When a Zn atom (bonded to 4 O; 2.56 Å from the defect) at interstitial H (charge -1; as a hydroxyl; nearest metals Zn at 2.4 Å, Zn at 2.5 Å, Zn at 2.6 Å, Ga at 2.6 Å and Zn at 3.0 Å) in amorphous indium gallium zinc oxide with an atomic ratio of In:Ga:Zn = 1:3:6 is calculated with r2SCAN meta-GGA (remark: not checked against measurements; a learned potential made the glass; metals trap two of the electrons, and in HSE06 such forms are almost never as stable as charge +1; includes a lasting rearrangement of the glass; without the cell's charged background, about 0.2 eV higher per unit of positive charge; with the core hole its sign may differ), the ΔEB(Zn 1s, initial state) with respect to the pristine-film Zn average is 0.00 eV and the ΔEB(Zn 1s, initial state) with respect to the same site in the defect-free cell is 0.03 eV.
When Al(CH3CH(CH2)CH3)2(iPr-amd) adsorbed on Al/Ni-terminated NiAl(110) (iPr-amd: N,N'-diisopropylacetamidinate) is calculated with rev-vdW-DF2, the maximum Al-C bond length within the adsorbate is 2.37 angstrom, the longest C–C bond in the adsorbed species is 1.54 angstrom, the maximum Al-N bond length within the adsorbate is 1.95 angstrom and the maximum C-N bond length within the adsorbate is 1.46 angstrom.
We ran ωB97M-V/SMD//B3LYP-D4 with no outer waters on aqueous-phase [Ni(C4H13N3)(H2O)3]2+ (octahedral, triplet, ligand bound by 3 amine N; ligand, in any protonation state: diethylenetriamine) and found that its lowest Wiberg bond order from Ni to the ligand's amine N is 0.22, its highest Wiberg bond order from Ni to the ligand's amine N is 0.23, its lowest Ni–H2O bond order (Wiberg) is 0.13 and its max. WBI(Ni–OH2) is 0.14.
When V/1T-SnS2 monolayer with one upper-face S monovacancy (one V atom, no substrate) (adsorbed state reached from the upper face, periodic substrate layer of 47 atoms) is calculated with HSE06+rVV10 on r²SCAN+rVV10 geometries, the HOMO energy relative to the vacuum level on the atom's side is -6.46 eV and the absolute LUMO level on the vacuum scale, atom side is -4.95 eV.